Computed values

1. Zr2GeBiTe2 (#115): rev-vdW-DF2 DOS near E_F (about ±0.2 eV) 0.384 states/eV per atom
2. Mo3W3Si2 (R32), +1% biaxial strain in the (0001) plane: DFT-PBEsol DOS near E_F (about ±0.2 eV) 0.460 states/eV per atom, total energy per atom referenced to zero strain 4.105 meV per atom, mean in-plane stress (negative in compression) 4.493 GPa
3. WCs2Br6 (#225): PBEsol+U DOS near E_F (about ±0.2 eV) 1.209 states/eV per atom, VRH shear modulus G 6.67 GPa, E_Hill 16.98 GPa, elastic stiffness c11 18.91 GPa, elastic stiffness c12 9.23 GPa, elastic stiffness c44 8.27 GPa
4. Cu2ZnGeSTe3 (Cm): DFT-PBEsol DOS near E_F (about ±0.2 eV) 0.077 states/eV per atom
5. GaAuPdBa (#160), in the BaPdCuGa lattice: r2SCAN+SOC DOS near E_F (about ±0.2 eV) 0.512 states/eV per atom
6. S (#139), P = 3 GPa: HSE06+D3(BJ) DOS near E_F (about ±0.2 eV) 0.233 states/eV per atom, Fermi-surface average of v_F 11.93 10⁵ m/s
7. ZrNb2Mn (P4/mmm), +1.5% uniaxial strain along [110]: revTPSS DOS near E_F (about ±0.2 eV) 0.960 states/eV per atom, Fermi-surface average of v_F 3.538 10⁵ m/s
8. CuAg4CoW2 (#123): DFT-r2SCAN DOS near E_F (about ±0.2 eV) 0.981 states/eV per atom
9. Nb2Ta3C5 (#71), +2.25% biaxial strain parallel to (010): DFT-PBEsol DOS near E_F (about ±0.2 eV) 0.353 states/eV per atom, total energy per atom referenced to zero strain 27.69 meV per atom, mean in-plane stress (negative in compression) 16.75 GPa
10. YFeIn5 (P4/mmm): rSCAN (remark: not the ground state) DOS near E_F (about ±0.2 eV) 0.528 states/eV per atom, spin polarisation in the vicinity of the Fermi level -19.86 %, highest spin magnetic moment among all atomic sites 2.356 Bohr magnetons
11. AgCo2Hf2 (#127): DFT-PBEsol DOS near E_F (about ±0.2 eV) 0.862 states/eV per atom, VRH shear modulus G 57.45 GPa, E_Hill 154.2 GPa, elastic stiffness c11 225.5 GPa, elastic stiffness c12 123.9 GPa, elastic stiffness c13 140.3 GPa
12. LaMnSiN (P4/nmm), -3.6% uniaxial strain along [001]: DFT-HSE06 DOS near E_F (about ±0.2 eV) 0.234 states/eV per atom, spin polarisation in the vicinity of the Fermi level 25.75 %, highest spin magnetic moment among all atomic sites 3.057 Bohr magnetons
13. SnCo2Fe (#123): PBEsol+SOC DOS near E_F (about ±0.2 eV) 0.922 states/eV per atom, highest spin magnetic moment among all atomic sites 2.778 Bohr magnetons, largest single-atom μ_orb (magnitude) 0.077 Bohr magnetons
14. WMo (#129): DFT-r2SCAN DOS near E_F (about ±0.2 eV) 0.481 states/eV per atom, Fermi-surface average of v_F 5.356 10⁵ m/s
15. Al4Cu2W3 (#12): DFT-HSE06 DOS near E_F (about ±0.2 eV) 0.455 states/eV per atom
16. Al3Cu3Co2 (#47): DFT-PBEsol DOS near E_F (about ±0.2 eV) 0.504 states/eV per atom, spin polarisation in the vicinity of the Fermi level 1.93 %, highest spin magnetic moment among all atomic sites 0.345 Bohr magnetons
17. Al2Ge3 (Fmmm): HSE12s DOS near E_F (about ±0.2 eV) 0.372 states/eV per atom
18. TaZrK2C6 (#225), in the K2ZrTaO6 lattice: DFT-PBEsol DOS near E_F (about ±0.2 eV) 0.532 states/eV per atom
19. Au2PtTi3 (#123): WC DOS near E_F (about ±0.2 eV) 1.447 states/eV per atom, spin polarisation in the vicinity of the Fermi level 7.04 %, highest spin magnetic moment among all atomic sites 0.596 Bohr magnetons
20. SnSiAs2 (#122): LAK (remark: doubtful: it relaxed to a cell whose proportions differ from the given one's by over 8%) DOS near E_F (about ±0.2 eV) 0.135 states/eV per atom
21. Cu2InGa4 (C2/m), -1.5% biaxial strain in the (100) plane: vdW-DF-cx DOS near E_F (about ±0.2 eV) 0.325 states/eV per atom
22. Au2Ag3NiIn2 (Amm2), on the lattice of Au2Cu3NiIn2: DFT (LDA) DOS near E_F (about ±0.2 eV) 0.335 states/eV per atom
23. Hf3B2N (#164), under uniaxial strain of +2.4% in the [0001] direction, other dimensions fixed: DFT-PBEsol DOS near E_F (about ±0.2 eV) 0.291 states/eV per atom, total energy per atom referenced to zero strain 8.064 meV per atom, uniaxial normal stress (compression negative) 8.063 GPa
24. Al2NiNd (#63): DFT-r2SCAN DOS near E_F (about ±0.2 eV) 0.598 states/eV per atom, spin polarisation in the vicinity of the Fermi level 4.50 %, highest spin magnetic moment among all atomic sites 2.914 Bohr magnetons
25. MnPdRhFe (#119), P = 6 GPa: r2SCAN-L DOS near E_F (about ±0.2 eV) 0.635 states/eV per atom, Fermi-surface average of v_F 3.485 10⁵ m/s, spin polarisation in the vicinity of the Fermi level 28.53 %, highest spin magnetic moment among all atomic sites 3.488 Bohr magnetons
26. Ni2TaMg (#123): optB86b-vdW DOS near E_F (about ±0.2 eV) 0.572 states/eV per atom, Fermi-surface average of v_F 3.843 10⁵ m/s
27. NbW4Mo5 (P4/mmm): WC (remark: doubtful) DOS near E_F (about ±0.2 eV) 0.612 states/eV per atom
28. Ni4FePd4 (#139): EV93 DOS near E_F (about ±0.2 eV) 0.831 states/eV per atom, spin polarisation in the vicinity of the Fermi level -67.22 %, highest spin magnetic moment among all atomic sites 3.099 Bohr magnetons
29. CrZrHf2N4 (#47): optB86b-vdW DOS near E_F (about ±0.2 eV) 0.376 states/eV per atom, spin polarisation in the vicinity of the Fermi level 5.47 %, highest spin magnetic moment among all atomic sites 2.541 Bohr magnetons
30. La2Au4Zn2AlGa (C222): HSEsol (remark: doubtful: the k-mesh, or the interpolation on it, may be too coarse) DOS near E_F (about ±0.2 eV) 0.515 states/eV per atom
31. PdFe2Ti3 (#123), +1% biaxial strain parallel to (001): DFT-r2SCAN DOS near E_F (about ±0.2 eV) 0.614 states/eV per atom, total energy per atom referenced to zero strain 2.151 meV per atom, mean in-plane stress (negative in compression) 2.670 GPa
32. MnLaMg2Ba (#123): DFT-r2SCAN DOS near E_F (about ±0.2 eV) 0.790 states/eV per atom, spin polarisation in the vicinity of the Fermi level -23.65 %, highest spin magnetic moment among all atomic sites 3.251 Bohr magnetons